Calculated properties

When AgSn₂As₃ in Cc is calculated with GGA-PBEsol, the length of lattice vector a is 7.349 Å, the b is 12.80 Å, the unit cell dimension c is 7.386 Å, the volumetric mass density is 5.773 g/cc, the mean nearest-neighbour distance is 2.555 Å and the lattice angle β of the conventional cell is 109.3 degrees.

When TiNb2Co4Ge4 in Imm2 is calculated with MACE-MPA-0 (machine-learned potential), the G_VRH is 86.50 GPa, the aggregate Young's modulus Y (VRH) is 226.9 GPa, the Γ-point frequency of the computational cell's topmost phonon branch is 323.4 cm⁻¹, the ΔE_mix vs. Immm Ti₃Co₄Ge₄ and Immm Nb₃Co₄Ge₄ is -2.873 meV/atom, the Hill-averaged Poisson ratio is 0.311 and the vL (polycrystal) is 6.205 km s⁻¹.

When NbRu₃ (100) in I4/mmm (3.8 Å film) is calculated with SevenNet-0 (machine-learned potential), the surface energy γ is 2.34 J/m^2.

We ran rVV10+SOC on BaGa in I4/mmm (remark: doubtful: it includes the strain energy of another functional's geometry) and found that its formation energy from the elements is -0.40 eV/atom.